formula & system & functional & remark & isotropic hyperfine interaction constant of the ¹⁷O nucleus [MHz] & smallest-magnitude principal value of the ¹⁷O hyperfine tensor [MHz] & intermediate-magnitude principal value of the ¹⁷O hyperfine tensor [MHz] & ¹⁷O hyperfine coupling Azz (largest-magnitude principal value) [MHz] \\
\hline
amorphous In-Zn oxide (In:Zn = 1:2) & O atom (neighbours Zn at 1.95 Å (which has 5 O), Zn at 1.97 Å (4 O), Zn at 2.00 Å (5 O), In at 2.14 Å (6 O); 3.02 Å from the defect) at an O vacancy with one H 2.7 Å away (charge 0; as H on metal; the missing O was bonded to 1 In and 3 Zn; the metals nearest to the vacant site are Zn at 1.8 Å, Zn at 1.9 Å, Zn at 1.9 Å, In at 2.6 Å and In at 2.9 Å) & LAK on r2SCAN geometries & not checked against measurements; a learned potential made the glass; it may ionize in a larger cell; this form is never the stable one in HSE06 & -32.4 & -25.9 & -26.0 & -45.4 \\
amorphous Ga-Zn oxide (Ga:Zn = 1:1) & O atom (neighbours Ga at 1.87 Å (which has 3 O), Ga at 1.88 Å (4 O), Zn at 1.90 Å (3 O); 2.89 Å from the defect) at an O vacancy holding one H (charge 0; as H on metal; the missing O was bonded to 2 Ga and 2 Zn; nearest metals Zn at 1.8 Å, Ga at 2.1 Å, Zn at 2.6 Å, Ga at 2.8 Å and Zn at 3.1 Å) & DFT-r2SCAN & not checked against measurements; a learned potential made the glass; it may ionize in a larger cell; this form is never the stable one in HSE06 & -148 & -142 & -142 & -159 \\
amorphous Ga-Zn-O with Ga:Zn = 2:1 & O atom (neighbours Ga at 1.86 Å (which has 3 O), Zn at 1.92 Å (4 O), Ga at 1.94 Å (5 O); 4.65 Å from the defect) at an O vacancy holding one H (charge 0; as H on metal; the missing O was bonded to 3 Ga; nearest metals Ga at 2.2 Å, Ga at 2.3 Å, Ga at 2.4 Å, Ga at 2.7 Å and Zn at 3.0 Å) & LAK on r2SCAN geometries & not checked against measurements; a learned potential made the glass; this form is never the stable one in HSE06 & -77.0 & -59.0 & -60.0 & -111 \\
amorphous oxide with a metal composition of In:Ga:Zn = 4:2:3 & O atom (neighbours Ga at 1.90 Å (which has 4 O), Zn at 1.95 Å (4 O), In at 2.13 Å (4 O); 2.39 Å from the defect) at an O vacancy with one H 3.1 Å away (charge 0; as H on metal; the missing O was bonded to 1 In, 1 Ga and 2 Zn; the metals nearest to the vacant site are Zn at 1.9 Å, In at 2.2 Å, In at 2.4 Å, Ga at 2.7 Å and Ga at 3.4 Å) & DFT-r2SCAN & not checked against measurements; a learned potential made the glass; it may ionize in a larger cell; this form is never the stable one in HSE06 & -39.9 & -31.9 & -32.0 & -55.9 \\
amorphous Ga-Zn-O with Ga:Zn = 1:2 & O atom (neighbours Zn at 1.93 Å (which has 2 O), Zn at 1.94 Å (4 O), Ga at 2.04 Å (4 O), Zn at 2.14 Å (4 O); 2.66 Å from the defect) at an O vacancy holding one H (charge 0; as H on metal; the missing O was bonded to 1 Ga and 3 Zn; nearest metals Ga at 2.0 Å, Zn at 2.0 Å, Zn at 2.5 Å, Zn at 2.5 Å and Zn at 2.8 Å) & DFT-r2SCAN & not checked against measurements; a learned potential made the glass; this form is never the stable one in HSE06 & -23.7 & -14.9 & -15.2 & -41.2 \\
amorphous oxide with a metal composition of In:Ga:Zn = 1:1:2 & O atom (neighbours Ga at 1.82 Å (which has 3 O), Zn at 1.90 Å (4 O), Zn at 1.98 Å (5 O); 5.04 Å from the defect) at an O vacancy (charge +1; the missing O was bonded to 2 Ga and 1 Zn; nearest metals Ga at 1.9 Å, Zn at 2.3 Å, Ga at 2.4 Å, Zn at 3.1 Å and Ga at 3.5 Å) & DFT-r2SCAN & not checked against measurements; a learned potential made the glass; this form is never the stable one in HSE06 & -46.5 & -36.3 & -36.5 & -66.8 \\
amorphous oxide with a metal composition of In:Ga:Zn = 10:1:1 & O atom (neighbours In at 2.08 Å (which has 5 O), In at 2.19 Å (5 O), In at 2.22 Å (4 O), In at 2.43 Å (5 O); 3.19 Å from the defect) at an O vacancy (charge +1; the missing O was bonded to 2 In and 1 Ga; nearest metals In at 1.8 Å, In at 2.2 Å, Ga at 2.8 Å, In at 3.2 Å and In at 3.5 Å) & HSE06 on r2SCAN geometries & not checked against measurements; a learned potential made the glass; it may ionize in a larger cell; this form is never the stable one in HSE06 & -61.0 & -45.4 & -45.8 & -91.9 \\
amorphous In-Ga-O with In:Ga = 2:1 & O atom (neighbours Ga at 1.89 Å (which has 5 O), In at 2.18 Å (6 O), In at 2.24 Å (5 O), In at 2.26 Å (6 O); 3.58 Å from the defect) at an O vacancy holding one H (charge 0; as H on metal; the missing O was bonded to 2 In and 2 Ga; nearest metals In at 1.8 Å, Ga at 2.1 Å, In at 2.5 Å, Ga at 2.9 Å and In at 3.0 Å) & HSE06 on r2SCAN geometries & not checked against measurements; a learned potential made the glass; it may ionize in a larger cell; this form is never the stable one in HSE06 & -47.5 & -38.0 & -38.3 & -66.3 \\
amorphous Ga-Zn-O with Ga:Zn = 5:1 & O atom (neighbours Ga at 1.85 Å (which has 4 O), Ga at 1.86 Å (3 O), Ga at 1.89 Å (4 O); 2.87 Å from the defect) at an O vacancy holding one H (charge 0; as H on metal; the missing O was bonded to 3 Ga; nearest metals Ga at 1.6 Å, Ga at 1.7 Å, Ga at 2.3 Å, Ga at 3.3 Å and Ga at 3.4 Å) & DFT-r2SCAN & not checked against measurements; a learned potential made the glass; this form is never the stable one in HSE06 & -51.5 & -46.4 & -46.7 & -61.6 \\
amorphous In-Ga oxide (In:Ga = 1:5) & O atom (neighbours Ga at 1.80 Å (which has 4 O), Ga at 1.98 Å (5 O), In at 2.19 Å (4 O); 2.37 Å from the defect) at an O vacancy with one H 2.8 Å away (charge 0; as H on metal; the missing O was bonded to 1 In and 2 Ga; the metals nearest to the vacant site are Ga at 2.1 Å, In at 2.2 Å, Ga at 2.6 Å, In at 2.8 Å and Ga at 3.2 Å) & DFT-r2SCAN & not checked against measurements; a learned potential made the glass; this form is never the stable one in HSE06 & -38.2 & -26.0 & -26.2 & -62.5 \\